First-principles data

r2SCAN + SOC gives p-type transport in monoclinic AsSe<sub>2</sub> (C2) a Seebeck coefficient at 600 K (doping 1e+18 per cm³) of 617 μV/K, a Seebeck coefficient at 600 K (doping 1e+19 per cm³) of 420 μV/K, a Seebeck coefficient at 600 K (doping 1e+20 per cm³) of 228 μV/K and a Seebeck coefficient at 600 K (doping 1e+21 per cm³) of 81 μV/K.
HSE06 + SOC gives p-type transport in orthorhombic ZrP<sub>2</sub>O<sub>7</sub> (zirconium pyrophosphate) (Pnnm) a Seebeck coefficient at 600 K (doping 1e+18 per cm³) of 743 μV/K, a Seebeck coefficient at 600 K (doping 1e+19 per cm³) of 545 μV/K, a Seebeck coefficient at 600 K (doping 1e+20 per cm³) of 348 μV/K and a Seebeck coefficient at 600 K (doping 1e+21 per cm³) of 163 μV/K.
r2SCAN + SOC gives p-type transport in tetragonal Ba<sub>3</sub>Sn<sub>2</sub>O<sub>7</sub> (I4/mmm) a Seebeck coefficient at 600 K (doping 1e+18 per cm³) of 819 μV/K, a Seebeck coefficient at 600 K (doping 1e+19 per cm³) of 620 μV/K, a Seebeck coefficient at 600 K (doping 1e+20 per cm³) of 422 μV/K and a Seebeck coefficient at 600 K (doping 1e+21 per cm³) of 225 μV/K.
HSE06 + SOC gives holes in LiBaBS3 (P21/c) a Seebeck coefficient at 600 K (doping 1e+18 per cm³) of 634 μV/K, a Seebeck coefficient at 600 K (doping 1e+19 per cm³) of 436 μV/K, a Seebeck coefficient at 600 K (doping 1e+20 per cm³) of 243 μV/K and a Seebeck coefficient at 600 K (doping 1e+21 per cm³) of 81 μV/K.